Simulation summary

DFT (PBE) run on Ta5Cr3Al2C6 [P3m1], +3% equibiaxial strain in (0001) (remark: doubtful) finished: near-Fermi-level density of states (DOS, window half-width ≈ 0.4 eV) = 0.464 states/eV per atom, DOS spin polarization near EF = 31.60 %, maximum local spin moment = 1.883 Bohr magnetons, energy relative to the unstrained structure = 23.97 meV/atom
Stillinger-Weber (force field) run on CdZn5STe5 [P3m1] (remark: without LO-TO splitting) finished: top zone-centre optical mode = 391 cm-1